First-principles data

Task: estimate the r²SCAN result for Hg substituting for Zn in MnZnGa2 (P4/mmm) (1 in 8).
Answer: substitution energy E_sub 0.91 eV

Q: What does r²SCAN give for W incorporated on the Al sublattice in rhombohedral lanthanum aluminate (R-3c, rhombohedral) (sublattice concentration 1/8) (remark: doubtful)?
A: The substitution energy E_sub is 6.01 eV.

Q: What does PBEsol give for Ti incorporated on the Sc sublattice in yttrium scandium indium nitride YSc2InN (P2/m, monoclinic) (sublattice concentration 1/12)?
A: The substitution energy E_sub is 0.78 eV.

Q: What does r²SCAN give for Te incorporated on the Mg sublattice in gamma-magnesium orthogermanate (sublattice concentration 1/16)?
A: The substitution energy E_sub is 9.80 eV.

Task: estimate the PET-OMat-S (machine-learned potential) result for Sn incorporated on the Bi sublattice (site 2 of 2) in bismuth selenide Bi3Se4 (R-3m, rhombohedral) (sublattice concentration 1/12) (remark: doubtful: it includes the strain energy of another functional's geometry).
Answer: substitution energy E_sub -0.67 eV

Task: estimate the PBEsol result for Ti incorporated on the Sn sublattice in zinc tin selenide Zn2SnSe4 (I-42m, tetragonal) (sublattice concentration 1/5).
Answer: substitution energy E_sub -1.35 eV

Q: What does r²SCAN+D3(BJ)-ATM give for Ge incorporated on the Sn sublattice in barium scandium tin oxide Ba3ScSn2O9 (P-3m1, trigonal) (sublattice concentration 1/6) (remark: doubtful: it includes the strain energy of another functional's geometry)?
A: The substitution energy E_sub is 0.35 eV.

Task: estimate the optB88-vdW result for P incorporated on the Te sublattice in hafnium nickel telluride Hf6NiTe2 (P31m, trigonal) (sublattice concentration 1/6) (remark: doubtful: it includes the strain energy of another functional's geometry).
Answer: substitution energy E_sub -1.64 eV

Task: estimate the PBEsol result for Ga incorporated on the In sublattice (site 2 of 2) in Mg-Rh-In compound Mg12RhIn3 (P4/mmm, tetragonal) (sublattice concentration 1/6).
Answer: substitution energy E_sub 0.08 eV

Task: estimate the BEEF-vdW result for Ru incorporated on the Ge sublattice in cubic indium germanate (sublattice concentration 1/8) (remark: doubtful: it includes the strain energy of another functional's geometry).
Answer: substitution energy E_sub 2.29 eV

Q: What does PET-OMat-S (machine-learned potential) give for Cl incorporated on the S sublattice in Y4SeS2 (R-3m, rhombohedral) (sublattice concentration 1/8)?
A: The substitution energy E_sub is 1.39 eV.

Task: estimate the PBEsol result for Ge incorporated on the Si sublattice in hafnium silicide Hf5Si3 (P63/mcm, hexagonal) (sublattice concentration 1/18).
Answer: substitution energy E_sub 0.14 eV

Task: estimate the AM05 result for Bi incorporated on the Cd sublattice in sodium thallium cadmium telluride NaTlCdTe2 (C2/m, monoclinic) (sublattice concentration 1/6) (remark: doubtful: it includes the strain energy of another functional's geometry).
Answer: substitution energy E_sub 1.36 eV

Q: What does r²SCAN+D3(BJ)-ATM give for Zn incorporated on the Na sublattice in sodium trithiocarbonate (Na2CS3) (C2/c, monoclinic) (sublattice concentration 1/12)?
A: The substitution energy E_sub is 2.04 eV.

Q: What does rVV10 give for Cl incorporated on the Te sublattice (site 1 of 4) in ZrSeTe (Cm, monoclinic) (sublattice concentration 1/12)?
A: The substitution energy E_sub is -1.55 eV.

Q: What does MACE-MPA-0 (machine-learned potential) give for Se incorporated on the Te sublattice in strontium tellurite (SrTeO3) (P21/c, monoclinic) (sublattice concentration 1/8)?
A: The substitution energy E_sub is 0.40 eV.